Calculated properties

## Ba2AgAuBi2 (P-6m2)
PBE results
computed E_gap: 0.00 eV

## ordered Mg0.5Cd0.5SnO3 (R3, rhombohedral), +4.5% uniaxial deformation along [0001], cell otherwise fixed
PBE results
computed E_gap: 1.60 eV